Al7Mn8As (space group Cmmm) (middle dopant pair) was studied in r2SCAN (remark: doubtful), where its pair binding energy (negative = bound) equals -0.026 eV. Within PBEsol, neutral Zn(i) in GaZn3Sr (space group I4mm) (25-atom cell, chemical potentials of the pure elements) is found to have an energy of formation of 1.2 eV. A (101) surface slab of RuW4V5 (~9 Å thick ({510} of the parent cubic lattice), outermost V replaced by Ta) was studied in HISS, where its average DOS within approximately ±0.2 eV of the Fermi level equals 0.468 states/eV per atom. When CuGaSe2 (I-42d) is measured, the formation enthalpy is -316.6 kJ/mol. chalcopyrite CuGaSe2 (space group I-42d) was studied in SevenNet-0+D3(BJ) (machine-learned potential), where its ΔHf equals -0.4 eV atom⁻¹.